formula, symmetry, case, method, remark, result
tetragonal Sn2PbSiO8, I-4m2, -, DFT (PBEsol), doubtful: the gap is so narrow that the bands may be inverted, hole effective mass mh* harmonically averaged over directions 4.572 m₀
Li2NbAsO6, R3, -, DFT (PBEsol), doubtful, hole effective mass mh* harmonically averaged over directions 2.790 m₀
rhombohedral GeZrN2, R-3m, -, rVV10, doubtful: the gap is so narrow that the bands may be inverted, hole effective mass mh* harmonically averaged over directions 0.266 m₀
rock-salt RbBr, Fm-3m, at 3 GPa, revTPSS, -, hole effective mass mh* harmonically averaged over directions 1.228 m₀
orthorhombic Mo2SSe3, Imm2, biaxially strained by -1% in the (010) plane, GFN1-xTB (tight binding), doubtful: it relaxed to a cell whose proportions differ from the given one's by over 8%, hole effective mass mh* harmonically averaged over directions 1.394 m₀; energy relative to the unstrained structure 2.013 meV per atom; mean biaxial stress (tension positive) -1.666 GPa
orthorhombic H2HgSnO4, Pmc21, -, SCAN, -, hole effective mass mh* harmonically averaged over directions 2.337 m₀
In2GaAlO6, P-6m2, -0.8% uniaxial strain along [0001], DFT (LDA), doubtful, hole effective mass mh* harmonically averaged over directions 1.778 m₀
SiGe, Cm, +1% biaxial strain in the (001) plane, r2SCAN+rVV10, -, hole effective mass mh* harmonically averaged over directions 0.154 m₀; energy relative to the unstrained structure 2.628 meV per atom; mean biaxial stress (tension positive) 1.969 GPa
cubic cesium thallium trichloride, Fm-3m, "-3% (001) biaxial strain, out-of-plane dimension fixed", DFT (PBE), -, hole effective mass mh* harmonically averaged over directions 0.518 m₀
rhombohedral LaCo3B4O12, R32, "+3% (0001) biaxial strain, out-of-plane dimension fixed", DFT (PBEsol), -, hole effective mass mh* harmonically averaged over directions 2.191 m₀; energy relative to the unstrained structure 26.54 meV per atom; mean biaxial stress (tension positive) 14.94 GPa
orthorhombic Zn4SSe2Te, Pmm2, +2% uniaxial deformation along [100], DFT (PBE), -, hole effective mass mh* harmonically averaged over directions 0.251 m₀
HfZr2TiO8, Pm, -1.5% biaxial strain in the (100) plane, DFT (PBEsol), doubtful, hole effective mass mh* harmonically averaged over directions 1.397 m₀